First-principles data

[LC-ωPBE-D3(BJ)/SMD//B3LYP-D4] the aqueous cleavage of the Si-Si bond of SiH(SiH3)2-SiH3 (a cluster model of silicon) by HF with H3O⁺, 3 further explicit waters, etchant at 1 mol/L, its parts already together, associative path (remark: this method missed its lab check): Δ‡G at 25 °C (greatest increase from the reactants or any preceding local minimum) = 162.4 kJ mol⁻¹, log10 of the Eyring rate constant per bond (s⁻¹) at 25 °C and 1 M preassociated etchant = -15.7
[LC-ωPBE-D3(BJ)/SMD//B3LYP-D4] SiGe cluster model Si(GeH3)2(SiH3)-H undergoing Si-H oxidation by aqueous HO2⁻, 3 further explicit waters, etchant at 1 mol/L, multistep oxidation (remark: this method missed its lab check): Δ‡G at 25 °C (greatest increase from the reactants or any preceding local minimum) = 122.6 kJ mol⁻¹, base-10 logarithm of the per-bond Eyring rate in s⁻¹ at 25 °C and an etchant concentration of 1 mol L⁻¹ = -8.7
[DLPNO-CCSD(T)/CBS//B3LYP-D4 plus ωB97M-V/SMD solvation] aqueous oxidation of the Si-H bond of Si(SiH3)(PH2)(OH)-H (a cluster model of silicon with phosphorus) by HO2⁻, 3 further explicit waters, etchant at 1 mol/L, multistep oxidation (remark: this method missed its lab check): Δ‡G at 25 °C (greatest increase from the reactants or any preceding local minimum) = 46.1 kJ mol⁻¹, base-10 logarithm of the per-bond Eyring rate in s⁻¹ at 25 °C and an etchant concentration of 1 mol L⁻¹ = 4.7
[PBE0-D3(BJ)/SMD//B3LYP-D4] splitting of Si(OSiH3)(CH3)2–OSiH3 (a cluster mimicking low-k organosilica) at the Si–O bond by F⁻ in water, 3 further explicit waters, etchant at 1 mol/L, direct path with no adduct (remark: this method missed its lab check; a lower path may exist): Δ‡G at 25 °C (greatest increase from the reactants or any preceding local minimum) = 125.4 kJ mol⁻¹, base-10 logarithm of the per-bond Eyring rate in s⁻¹ at 25 °C and an etchant concentration of 1 mol L⁻¹ = -9.2
[LC-ωPBE-D3(BJ)/SMD//B3LYP-D4] the aqueous cleavage of the Si-N bond of Si(NH2)2(OH)-NH2 (a cluster model of silicon nitride) by HF, 3 further explicit waters, etchant at 1 mol/L, an alternative to the lowest path found, associative path (remark: this method missed its lab check; ωB97M-V's Si-N barriers are far below those from measured etch rates): Δ‡G at 25 °C (greatest increase from the reactants or any preceding local minimum) = 23.7 kJ mol⁻¹
[r²SCAN-D4/SMD//B3LYP-D4] the aqueous cleavage of the Ti-O bond of Ti(OH)3-OTi(OH)3 (a cluster model of TiO2) by two HF, 3 further explicit waters, etchant at 1 mol/L, its parts already together, a path on which the metal first binds the new group (remark: this method missed its lab check; the metal has fewer neighbors than in many solids, so may react far more easily than its film; the metal may hold too few waters; ωB97M-V's barriers on metals are below measured ones; forms with a further bridge, which can be much lower, were left out): Δ‡G at 25 °C (greatest increase from the reactants or any preceding local minimum) = 40.1 kJ mol⁻¹, log10 of the Eyring rate constant per bond (s⁻¹) at 25 °C and 1 M preassociated etchant = 5.8
[ωB97M-V/SMD//B3LYP-D4] the aqueous cleavage of the In-Sb bond of In(OH)2(H2O)-SbH2 (a cluster model of InSb) by HCl, 3 further explicit waters, etchant at 1 mol/L, its parts already together, a path on which the metal first binds the new group (remark: this method missed its lab check; the metal has fewer neighbors than in many solids, so may react far more easily than its film; the metal may hold too few waters; ωB97M-V's barriers on metals are below measured ones): Δ‡G at 25 °C (greatest increase from the reactants or any preceding local minimum) = 133.4 kJ mol⁻¹, log10 of the Eyring rate constant per bond (s⁻¹) at 25 °C and 1 M preassociated etchant = -10.6
[PBE0-D3(BJ)/SMD//B3LYP-D4] the aqueous oxidation of the Si-H bond of Si(SiH3)(NH2)(OH)-H (a cluster model of silicon with nitrogen) by H2O2, 3 further explicit waters, etchant at 1 mol/L, multistep oxidation (remark: this method missed its lab check; probably overstates the barrier, as another protonated group would leave first): Δ‡G at 25 °C (greatest increase from the reactants or any preceding local minimum) = 68.4 kJ mol⁻¹, base-10 logarithm of the per-bond Eyring rate in s⁻¹ at 25 °C and an etchant concentration of 1 mol L⁻¹ = 0.8
[r²SCAN-D4/SMD//B3LYP-D4] ethylenediamine-assisted hydrolysis of the Si–O bond in Si(OSiH3)2(OH)-OSiH3 (SiO2 cluster model) in aqueous solution, 3 further explicit waters, etchant at 1 mol/L, associative path (remark: this method missed its lab check): Δ‡G at 25 °C (greatest increase from the reactants or any preceding local minimum) = 42.7 kJ mol⁻¹, base-10 logarithm of the per-bond Eyring rate in s⁻¹ at 25 °C and an etchant concentration of 1 mol L⁻¹ = 5.3
[ωB97M-V/SMD//B3LYP-D4] Si-Si bond cleavage in SiH2F-SiH3 (a cluster model of silicon) by HF2⁻ in aqueous solution, 3 further explicit waters, etchant at 1 mol/L, associative path (remark: this method missed its lab check): Δ‡G at 25 °C (greatest increase from the reactants or any preceding local minimum) = 65.8 kJ mol⁻¹, base-10 logarithm of the per-bond Eyring rate in s⁻¹ at 25 °C and an etchant concentration of 1 mol L⁻¹ = 1.3, decimal logarithm of the second-order Eyring rate coefficient per bond in dm³ mol⁻¹ s⁻¹ at 25 °C and infinite dilution = 1.3
[ωB97M-V/SMD//B3LYP-D4] the aqueous cleavage of the Si-Ge bond of SiHF2-GeH3 (a cluster model of SiGe) by F⁻, 3 further explicit waters, etchant at 1 mol/L, an alternative to the lowest path found, associative path (remark: this method missed its lab check; rough, as a constrained structure stands in for a saddle; ωB97M-V's barriers for Ge and SiGe are far above those from measured etch rates): Δ‡G at 25 °C (greatest increase from the reactants or any preceding local minimum) = 45.8 kJ mol⁻¹
[r²SCAN-D4/SMD//B3LYP-D4] cleavage of the Ge–O bond by aqueous HF2⁻ in the Ge(OH)2F-OGe(OH)3 cluster model of GeO2, 3 further explicit waters, etchant at 1 mol/L, an alternative to the lowest path found, associative path (remark: this method missed its lab check): Δ‡G at 25 °C (greatest increase from the reactants or any preceding local minimum) = 39.2 kJ mol⁻¹